Calculated properties

[r2SCAN] VMnAs (P4/nmm), inner-shell 3d electrons of As atoms, reference: arsenic, in space group 166: binding energy from the Fermi level = 41.15 eV, binding energy shift = -0.55 eV, initial state part of the shift = -0.58 eV, screening part of the shift = 0.03 eV
[r2SCAN] Nb₂GaC MAX phase, inner-shell 3d electrons of Nb atoms, reference: niobium, in space group 229: binding energy from the Fermi level = 203.43 eV, binding energy shift = 1.13 eV, initial state part of the shift = 1.11 eV, screening part of the shift = 0.03 eV
[r2SCAN] AuIn2 (Fm-3m), In 3d core level, reference: indium, in space group 139: binding energy from the Fermi level = 444.15 eV, binding energy shift = 0.25 eV, initial state part of the shift = 0.07 eV, screening part of the shift = 0.17 eV
[HSE06] ZrSi2 (Cmcm), Zr 3d5/2 core level: binding energy from the Fermi level = 178.25 eV
[r2SCAN] ScNi (Pm3̄m), inner-shell 2p electrons of Sc atoms, reference: scandium, in space group 194: binding energy from the Fermi level = 398.56 eV, binding energy shift = 0.26 eV, initial state part of the shift = -0.18 eV, screening part of the shift = 0.45 eV
[r2SCAN] ScGe2 (Cmcm), Sc 2p core level, reference: scandium, in space group 194: binding energy from the Fermi level = 398.40 eV, binding energy shift = 0.10 eV, initial state part of the shift = -0.16 eV, screening part of the shift = 0.26 eV
[r2SCAN] α-Ti₃SiC₂, inner-shell 2p electrons of Ti atoms, reference: titanium, in space group 194: binding energy from the Fermi level = 454.09 eV, binding energy shift = 0.29 eV, initial state part of the shift = -0.04 eV, screening part of the shift = 0.33 eV
[HSE06] Y₂IrPtSi₄ (Amm2), inner-shell 4f7/2 electrons of Ir atoms: binding energy from the Fermi level = 59.72 eV
[HSE06] Y₂BiO₂ (I4/mmm), inner-shell 3d5/2 electrons of Y atoms: binding energy from the Fermi level = 156.05 eV
[r2SCAN] TaW₁₄Mo (Cmmm), inner-shell 3d electrons of Mo atoms, reference: molybdenum, in space group 229: binding energy from the Fermi level = 227.88 eV, binding energy shift = -0.02 eV, initial state part of the shift = -0.06 eV, screening part of the shift = 0.05 eV
[r2SCAN] YSc₂Fe (P2₁/m), inner-shell 3d electrons of Y atoms, reference: yttrium, in space group 194: binding energy from the Fermi level = 155.58 eV, binding energy shift = -0.22 eV, initial state part of the shift = -0.34 eV, screening part of the shift = 0.12 eV
[r2SCAN] Hg₄TeSeS₂ (I4̄2m), inner-shell 2p electrons of S atoms, reference: 2H-TaS2, in space group 194: binding energy from the Fermi level = 161.03 eV, binding energy shift = 0.22 eV, initial state part of the shift = 0.51 eV, screening part of the shift = -0.29 eV